{"formula": "Ba₂MnZn₂As₂O₂", "sg": "I4/mmm, tetragonal", "xc": "TM", "N(E) within ~0.2 eV of EF [states/eV per atom]": 0.168, "spin polarisation near the Fermi level [%]": -45.24, "largest on-site spin moment [μB]": 4.267}
{"formula": "MgScNi", "sg": "Cmcm, orthorhombic", "xc": "r2SCAN+SOC", "N(E) within ~0.2 eV of EF [states/eV per atom]": 0.677}
{"formula": "Hg4SSeTe2", "sg": "P3m1", "xc": "PBEsol", "C44 [GPa]": 11.54, "VRH Poisson's ratio": 0.368, "aggregate compressional wave velocity VP [km s⁻¹]": 2.856, "vt (polycrystal) [km s⁻¹]": 1.305, "Debye temperature (elastic) [K]": 139.8}
{"formula": "Zn2SnTeSe3", "sg": "Cm", "xc": "PBEsol", "heat of formation [eV/atom]": -0.4}
{"formula": "Ba₂Sr₃Pd", "sg": "Immm, orthorhombic", "xc": "PBEsol", "remark": "without LO-TO splitting", "highest phonon wavenumber at q = 0 (without LO–TO splitting) [1/cm]": 141}
{"formula": "Co₃GeAl₂", "sg": "P4/mmm, tetragonal", "xc": "MACE-MPA-0 (machine-learned potential)", "remark": "without LO-TO splitting", "highest phonon wavenumber at q = 0 (without LO–TO splitting) [1/cm]": 363}
{"formula": "Sc₄AuAg₃", "sg": "P4/mmm, tetragonal", "xc": "r2SCAN", "remark": "doubtful", "basal-plane resistivity due to electron-phonon scattering at room temperature [micro-ohm cm]": 25.90, "phonon contribution to the c-axis resistivity at room temperature [micro-ohm cm]": 30.61, "e-ph coupling constant": 0.512, "electron mean free path at room temperature [nm]": 4.002}
{"formula": "In2O3", "sg": "Pbcn", "case": "+3% biaxial strain in the (010) plane", "xc": "PBE0-1/3", "frequency of the lowest Γ-point optical mode (negative values denote imaginary frequencies) [1/cm]": 95.87}
{"formula": "SnGe3C2", "sg": "Cm", "case": "at 8 GPa", "xc": "PBEsol+SOC", "N(E) within ~0.2 eV of EF [states/eV per atom]": 0.259}
{"formula": "CdMg₃STe₃", "sg": "R3m, rhombohedral", "xc": "MS0", "volume [Å³ per atom]": 31}
{"formula": "Ga₃P₂N", "sg": "P3m1, trigonal", "xc": "vdW-DF", "theoretical energy band gap [eV]": 0.0}
{"formula": "In2AlGaSe4", "sg": "P1", "xc": "HLE16", "ε∞ (isotropic average)": 8.173, "direction-averaged n(0)": 2.859}
{"formula": "Mo₅Pt₃", "sg": "Cmmm, orthorhombic", "case": "same cell size and shape as Nb₅Pt₃", "xc": "HSE06", "N(E) within ~0.2 eV of EF [states/eV per atom]": 0.713}
{"formula": "sodium tin bromide", "sg": "Cmc2₁, orthorhombic", "xc": "HLE16", "remark": "doubtful", "ε∞ (isotropic average)": 3.304, "direction-averaged n(0)": 1.818}
{"formula": "HfV₂Se₄", "sg": "Imma, orthorhombic", "xc": "HSE06", "total magnetic moment per atom [μ_B/atom]": 0.0}
{"formula": "FeCo₄", "sg": "R-3m, rhombohedral", "xc": "r2SCAN", "theoretical energy band gap [eV]": 0.0}